{"formula": "scheelite-type CaZnF4", "xc": "DFT-r2SCAN", "vibrational frequency with the highest IR intensity [cm-1]": 418, "IR intensity of the most intense mode [km/mol]": 415, "total infrared absorption intensity [km/mol]": 1446, "largest ω_LO among the polar modes [cm-1]": 523}